Computed values

## alpha-Al2O3 (R-3c, rhombohedral), La_{Al}–Zr_{Al} pair, charge 0, spin 1/2, about C3 symmetry, nucleus: O with 3 Al at 1.83 to 1.98 Å and 1 Zr at 2.08 Å, 2.08 Å from the atom with the most spin, mean of 3 alike
r2SCAN on HSE06 geometries results
remark: in a test radical the isotropic part was over 25% off the all-electron value
isotropic ¹⁷O hyperfine coupling a: -1.94 MHz
axial ¹⁷O hyperfine coupling b (A∥ = a + 2b): -2.64 MHz

## m-HfO2, N_{O}–Cu_{i} pair, charge +1, spin 1/2, on the O site with 3 Hf at a mean 2.08 Å, about C1 symmetry, nucleus: O with 1 Cu at 1.94 Å and 3 Hf at 2.13 to 2.19 Å, 1.94 Å from the atom with the most spin
r2SCAN on HSE06 geometries results
remark: in a test radical the isotropic part was over 25% off the all-electron value
isotropic ¹⁷O hyperfine coupling a: -25.7 MHz
axial ¹⁷O hyperfine coupling b (A∥ = a + 2b): -11.9 MHz

## m-ZrO2, Hf_{Zr}–La_{Zr} pair, charge 0, spin 1/2, about C1 symmetry, nucleus: O with 1 Hf at 2.04 Å, 1 O at 2.11 Å, 1 Zr at 2.12 Å and 1 La at 2.38 Å, with the most spin
DD-PBE0 on HSE06 geometries results
remark: a lower, rearranged state exists
isotropic ¹⁷O hyperfine coupling a: -52.5 MHz
axial ¹⁷O hyperfine coupling b (A∥ = a + 2b): -77.7 MHz
quadrupole coupling eQVzz/h of ¹⁷O: -7.81 MHz
net spin on the atom (in its Voronoi cell): 0.471 electrons